Computed values

monoclinic MoWS2Se2 in Pm by r²SCAN+D3(BJ) => min. W–1NN distance 2.400 angstrom, distance from tungsten to the furthest atom in its first coordination sphere 2.526 angstrom
trigonal VHfGeO6 in P3m1, at 10 GPa by DFT (LDA) => lattice parameter a 3.381 angstrom, unit-cell parameter c 8.132 angstrom, theoretical density 8.208 g/cm3, mean nearest-neighbour (NN) spacing 1.981 angstrom, mean distance between the germanium site and the 8 closest atoms 2.030 angstrom
cubic NbBiLi2O6 in Fm-3m by DFT-r2SCAN => theoretical density 5.291 g/cm3, mean nearest-neighbour (NN) spacing 2.144 angstrom, lattice parameter a 8.026 angstrom, mean distance between the bismuth site and the 6 closest atoms 2.055 angstrom
cubic Pd3Mn4YO12 in Im-3 by PBE+U => formation enthalpy -1.8 eV/atom